According to r2SCAN+rVV10 with HSE06 band edges, a substitutional erbium impurity at the barium site (Er_Ba) in BaMg2Bi2 intermetallic (P-3m1) (growth conditions giving the lowest defect formation energy) has a defect formation energy of the +1 charge state for E_F at the valence band edge of -0.10 eV and a defect formation energy of the 0 charge state for E_F at the valence band edge of 1.02 eV. At the r2SCAN level, the (210) face of niobium chromium phosphide (NbCrP) (Pnma) (P-terminated, with Nb beneath) shows a Cr magnetic moment (topmost sites, within atomic spheres) of 2.65 μB. According to r2SCAN, a random alloy of Ag0.633Cu0.367AlO2 (R-3m) has an average Ag–O bond length of 2.08 Å and an average Cu–O bond length of 1.92 Å. At the r2SCAN with HSE06 band edges level, a substitutional chlorine impurity at the oxygen site (Cl_O) in ceria (CeO2) (growth conditions giving the lowest defect formation energy) (remark: further charges may be stable) shows a formation energy with the Fermi level at midgap of 1.55 eV. At the r2SCAN+rVV10 level, the random-alloy phase of Sn0.636Zr0.364Se2 (P-3m1) shows a heat of mixing of 43.2 meV per atom, a regular-solution interaction parameter of 0.560 eV per shared site, a ρ_calc of 5.60 g/cm^3 and a deviation from Vegard's law, (V − V_Vegard)/V_Vegard of 1.1 %. According to r2SCAN+rVV10, electron self-trapping in titanium fluoride (TiF4) (Pnma) has a stabilisation energy of the self-trapped state of 1.07 eV, a level depth from the CBM (E_CBM − E) of 2.47 eV, an energy cost of the lattice distortion of 1.40 eV and a hopping activation energy E_a of 0.31 eV. According to r2SCAN with HSE06 band edges, a substitutional europium impurity at the lead site (Eu_Pb) in Pb2B2O5 (P1) (lattice site 1a (0.66 0.47 0.66), growth environment most favourable for its incorporation) has a defect formation energy of the +1 charge state for E_F at the valence band edge of -0.78 eV, a defect formation energy of the 0 charge state for E_F at the valence band edge of 0.99 eV and a defect formation energy of the -1 charge state for E_F at the valence band edge of 4.61 eV. According to r2SCAN+rVV10, the (010) face of Sr2Bi3 intermetallic (Pnna) (terminated by a half layer of SrBi, with Bi beneath) has a mean tensile surface stress (τ_11 + τ_22)/2 of 0.5 N/m. According to HSE06, a random alloy of AgAlS1.25Se0.75 (I-42d) has a calculated E_g of 2.72 eV. At the r2SCAN+rVV10 level, the (010) surface of monoclinic As2Se3 (P21/c) (ending in Se over Se and As) shows an E_cleav of 22.6 meV Å⁻² and a mean tensile surface stress (τ_11 + τ_22)/2 of 0.0 N/m. According to r2SCAN with HSE06 band edges, interstitial H in RbSn2(PO4)3 (R-3) has a ZPL for capture of a valence-band hole (initial charge state -1) of 4.31 eV, a Franck–Condon shift for hole capture at charge -1 of 1.62 eV, a mean phonon energy ħω for hole capture at q = -1 of 67 meV, a classical hole capture barrier from the configuration coordinate diagram (initial charge -1) of 1.11 eV, a luminescence band maximum for radiative capture of a hole by the defect with charge -1 of 2.68 eV and an emission linewidth at 300 K for hole capture by the -1 charge state of 0.84 eV. According to HSE06, a substitutional beryllium impurity at the gallium site next to a substitutional magnesium impurity at the gallium site (Be_Ga–Mg_Ga) in gallium nitride (GaN) (remark: shallow levels aren't counted) has a most negative thermodynamically stable charge state of -2 e.